DFT results

- clean TiN(100) surface, surface Ti atom (bonded to 5 N, and to O and Al of the adsorbate; 0.1 Å below the adsorbate-free surface's top heavy atom) beside the adsorbed product of the step AlMe2(OiPr) → AlMe(OiPr)* + Me*, θ = 0.86 nm⁻²: PBEsol ΔSCF on r2SCAN+rVV10 geometries (remark: its lab check passed, but had no case like this; the program warned about the relaxation's electronic state; its calibration, in a metal, may not carry over; the product may have lower forms) Ti 2p3/2 core-level binding energy (CLBE, Fermi-level reference, aligned to one measured peak) 454.52 eV
- rhombohedral Bi (#166), cleavage on the (11-20) plane, A7 phase, cleavage across the 2.27 Å interlayer gap: r2SCAN+rVV10 on r2SCAN geometries (remark: not checked against measurements) unrelaxed work of separation (both surfaces combined) 1.571 J/m2, critical stress σc for rigid cleavage, estimated at the r²SCAN peak-stress opening 8.59 GPa
- hydroxylated alpha-Al2O3 (0001) carrying 15.3 × 10¹⁴ bridging OH/cm², band of the O-H stretch of hydrogen-bonded OH bonded to three Al (one mode per cell) at the reacting site after the step O-SiMe3* + AlMe3 → O-AlMe2* + SiMe4 (earlier: SiMe3(NMe2) binds at O-H and loses NMe2 as HNMe2), 1.4 nm² per periodic cell: r2SCAN+rVV10 (remark: such values missed their lab check in r2SCAN+rVV10; the product may have lower forms; rough for a hydrogen-bonded group) 0→1 transition wavenumber (Morse oscillator estimate) 3011 cm-1
- amorphous In-Ga-Zn-O (In:Ga:Zn = 4:1:1), In atom (bonded to 5 O; 3.53 Å from the defect) at an O vacancy holding one H (charge -1; as H on metal; the missing O was bonded to 1 In and 2 Ga; nearest metals Ga at 1.6 Å, In at 1.7 Å, Ga at 2.1 Å, In at 3.5 Å and In at 3.6 Å): r²SCAN (remark: not checked against measurements; a learned potential made the glass; it may ionize in a larger cell; metals trap two of the electrons, and in HSE06 such forms are almost never as stable as charge +1; without the cell's charged background, about 0.2 eV higher per unit of positive charge; with the core hole its sign may differ) initial-state contribution to the In 1s binding energy shift from the average over In atoms in the defect-free film 0.17 eV, In 1s binding energy shift without final-state effects, relative to the same atom in the absence of the defect 0.00 eV
- aqueous cleavage of the Si-C bond of SiF3-CH2Cl (a cluster model of a low-k film, as made or after a plasma) by water, microsolvated by 3 additional waters, in pure water, associative channel: LC-ωPBE-D3(BJ)/SMD//B3LYP-D4 (remark: this method missed its lab check; no saddle was found, so a constrained structure stands in for it) G_rel of the 1st TS (forming Si–O bond, 25 °C, zero at separated reactants) 23.0 kJ/mol
- beta-Si3N4 (#176), oxygen substituting for nitrogen neighboring a vacancy on the nitrogen sublattice, N sites: CN = 3 to Si, d_avg = 1.73 Å, and CN = 3 to Si, d_avg = 1.74 Å, M = 0 μB (q = -2), 1 μB (q = -3): HSE mass-weighted lattice relaxation ΔQ between the -2 and -3 charge states 2.44 amu^½ Å, peak atomic displacement for the -2/-3 charge-state pair 0.28 Å
- rearranged fluorinated (10-10)-oriented wurtzite ZnO surface with F, after adsorption of 4.5 × 10¹⁴ HF molecules/cm², removal of one surface atom as ZnF2(g), 1.34 nm² slab cell: RPBE//r2SCAN+rVV10 (remark: not checked against measurements; a rebuilt layer, which a real surface needn't reach; an upper bound) lowest removal energy found among the sites, with any ligands supplied by the surface 1.34 eV
- SiH3CH3 on Si-precovered (16.1 nm⁻²), Si-terminated CoSi2(111), slab cell with a surface area of 1.12 nm²: RPBE//rev-vdW-DF2 (remark: the same calculation in rev-vdW-DF2 missed its lab check on clean surfaces) binding energy to the surface (negative if bound) 0.15 eV, change in adsorption energy relative to the clean surface (positive = weaker binding) 0.01 eV
- bare α-quartz SiO2(0001) closed by siloxane bridges, etch step (*O)4Si + HCl(g) → (*O)3SiCl + *OH (HCl breaking the Si-O back bond), A_cell = 1.44 nm²: HSE06-D3(BJ)//r2SCAN+rVV10 (remark: not checked against measurements) adsorption energy of the pre-reaction complex (negative if exothermic) -0.24 eV, E(product) − E(separated reactants) -0.52 eV
- zinc-blende SiGe (F-43m), P on Ge's site next to Sb on Si's site, an ordered alloy, charge +1, spin 1/2, about C3v symmetry, nucleus: Sb with 3 Ge at 2.61 Å and 1 P at 2.76 Å, part of the defect, 2.76 Å from the atom with the most spin: DD-PBE0 on HSE06 geometries (remark: the isotropic part lacks core polarization) isotropic part of the ¹²¹Sb hyperfine tensor 2777 MHz, anisotropic ¹²¹Sb hyperfine constant b (A∥ = a + 2b) 112 MHz
- freestanding (100)-oriented nonpolar Pbcn HfO2 thin film with a thickness of 6 cation layers, planes indexed in a 4.9 × 5.7 × 5.2 Å lattice, strained by -3% along both in-plane axes, bare surfaces: r2SCAN+rVV10 (remark: not checked against measurements; it may have no barrier to the lower form; only metastable) average bond length d_avg of O coordinated to 2 metal atoms at the surface with lower E_vac 1.97 Å, Bader charge averaged over O sites bound to 2 cations on the face of lower vacuum level -1.21 e, average bond length d_avg of O coordinated to 4 metal atoms at the surface with lower E_vac 2.25 Å, Bader charge averaged over O sites bound to 4 cations on the face of lower vacuum level -1.38 e
- AlI3 on the Al/Ni-terminated (110) facet of NiAl after preadsorption of 3.7 Cp rings per nm², slab cell with a surface area of 1.64 nm²: rev-vdW-DF2 (remark: this method missed its lab check on clean surfaces; an adsorbed state may be short-lived; it may split as it lands) binding energy to the surface (negative if bound) -1.46 eV
- an O vacancy near the interface of amorphous Al2O3 on SnO(001), 6.1 Å into the amorphous Al2O3 from interface 2, at a site bonded to 3 Al, Fermi level at the VBM of SnO, against O2 molecules: HSE06+D3(BJ) (remark: one site in one model; not converged with the cell's size; not checked against measurements) defect formation energy in charge state 0 6.17 eV
- the aqueous cleavage of the In-O bond of In(OH)2(H2O)-OSi(OH)3 (a cluster model of a silicate of In) by HCl, 3 further explicit waters, etchant at 1 mol/L, its parts already together, a path on which the metal first binds the new group: ωB97M-V/SMD//B3LYP-D4 (remark: this method missed its lab check; includes the metal's uptake of water; the metal may hold too few waters; forms with a further bridge, which can be much lower, were left out) Gibbs free energy of association of the separated reactants into the reactant complex at 25 °C -81.0 kJ/mol, G_rel of the 1st TS (forming In–Cl bond, 25 °C, zero at separated reactants) -63.3 kJ/mol, Gibbs free energy of the first intermediate (bond intact, new non-water ligand on the metal) relative to the separated reactants at 25 °C -93.1 kJ/mol, free energy of the second transition state (2 hydrogen transfers) with respect to the isolated reactants at 25 °C -65.1 kJ/mol, relative free energy of the bond-intact second intermediate bearing a new non-aqua ligand on the metal (25 °C, sum of isolated reactants set to zero) -78.0 kJ/mol, free energy of the third transition state (In-O bond breaking) with respect to the isolated reactants at 25 °C -61.6 kJ/mol
- ZnSe (space group F-43m) doped with 6.9×10²⁰ cm⁻³ Ga occupying 3.12% of the Zn sublattice, neutral dopants in a periodic supercell, undoped r2SCAN lattice parameters, without SOC: TASK on r2SCAN geometries (remark: not checked against measurements; its carriers are neither clearly free nor bound) calculated majority-spin in-gap impurity band centroid above the valence band edge 2.45 eV, calculated bottom of the majority-spin impurity band in the band gap, measured from the valence band maximum 2.16 eV, calculated upper edge of the majority-spin impurity band in the gap, measured from the valence band maximum 2.51 eV, degree of filling of the spin-majority impurity band in the forbidden gap 100 %, degree of localisation on Ga of the majority-spin impurity band in the gap 37 %, total projected weight on Ga's neighbors of the in-gap impurity states in the majority spin channel 46 %
- intralayer W interstitial in free-standing monolayer 2H-MoS2: rev-vdW-DF2 (remark: the same atoms are lower as another defect; not checked against measurements) binding energy of the free neutral atom to the sheet (positive if bound) 3.98 eV